[PET-OMat-S (machine-learned potential)] orthorhombic WB (remark: without LO-TO splitting): ω_max(Γ) = 618 cm⁻¹
[HSE06] Ir5Pt3 in P4/mmm, on the lattice of Ir5Rh3 (remark: without LO-TO splitting): ω_max(Γ) = 227 cm⁻¹
[PET-MAD-S 1.6 (machine-learned potential)] tetragonal ordered Mg₀.₆Cd₀.₄Se in I-4m2, same cell size and shape as Mg₃Hg₂Se₅ (remark: without LO-TO splitting): ω_max(Γ) = 318 cm⁻¹
[r2SCAN] rhombohedral ThNF in R-3m, (0001) in-plane biaxial strain of +2.25%, no out-of-plane cell relaxation (remark: without LO-TO splitting): ω_max(Γ) = 561 cm⁻¹
[r2SCAN] ZrSiGe2O8 in Immm, at 5 GPa (remark: without LO-TO splitting): ω_max(Γ) = 918 cm⁻¹
[PBEsol] GeSn6C in P3m1 (remark: without LO-TO splitting): ω_max(Γ) = 509 cm⁻¹
[PBEsol] tetragonal Ni₂RhSc₃ in P4/mmm (remark: without LO-TO splitting): ω_max(Γ) = 288 cm⁻¹
[PBEsol] CsCl-type KH, (001)-plane biaxial strain: +1.2% (remark: without LO-TO splitting): ω_max(Γ) = 403 cm⁻¹
[r2SCAN] orthorhombic SnCaO₃ in Cmcm, -2% strain applied along the [100] axis (remark: without LO-TO splitting): ω_max(Γ) = 696 cm⁻¹
[HSE06] CsMg4PAs2 in P4/mmm (remark: without LO-TO splitting): ω_max(Γ) = 324 cm⁻¹
[SevenNet-0 (machine-learned potential)] orthorhombic MoTa₃ in Immm, same cell size and shape as Zr₃Mo (remark: doubtful: it relaxed to a cell whose proportions differ from the given one's by over 8%; without LO-TO splitting): ω_max(Γ) = 99 cm⁻¹
[SevenNet-l3i5 (machine-learned potential)] trigonal Ta₂BaF₆ in P-31m (remark: without LO-TO splitting): ω_max(Γ) = 492 cm⁻¹
[PBEsol] rhombohedral ordered Hg₀.₄Zn₀.₆S₀.₂Se₀.₈ in R3m, (11-20)-plane biaxial strain: +2.4% (remark: without LO-TO splitting): ω_max(Γ) = 292 cm⁻¹
[r2SCAN] trigonal InHgCsBr₆ in P312 (remark: without LO-TO splitting): ω_max(Γ) = 181 cm⁻¹
[r2SCAN] monoclinic GaCsTe₂ in C2/c (remark: without LO-TO splitting): ω_max(Γ) = 233 cm⁻¹
[r2SCAN] monoclinic MgSbSe₂I in C2/m, -1.6% strain applied along the [100] axis (remark: without LO-TO splitting): ω_max(Γ) = 259 cm⁻¹
[PBEsol] orthorhombic Li₃Cl₂At in Imm2 (remark: without LO-TO splitting): ω_max(Γ) = 379 cm⁻¹
[PBEsol] trigonal InGeAlTe₃ in P3m1 (remark: without LO-TO splitting): ω_max(Γ) = 254 cm⁻¹
[r2SCAN] MgCdSn2P2As2 in P1 (remark: without LO-TO splitting): ω_max(Γ) = 353 cm⁻¹
[PET-OMat-S (machine-learned potential)] Pb3SnO6 in R-3, at 1.5 GPa (remark: without LO-TO splitting): ω_max(Γ) = 616 cm⁻¹
[EAM (force field)] TaCu in P-6m2 (remark: without LO-TO splitting): ω_max(Γ) = 238 cm⁻¹
[HSE06] tetragonal Ga₂CdSc₃ in P4/mmm (remark: without LO-TO splitting): ω_max(Γ) = 233 cm⁻¹
[PBEsol] rhombohedral Al₅N₂P₂As in R3m, -1% strain applied along the [1-100] axis (remark: without LO-TO splitting): ω_max(Γ) = 699 cm⁻¹
[HSE12] L12 TaCo3 in Pm-3m (remark: without LO-TO splitting): ω_max(Γ) = 320 cm⁻¹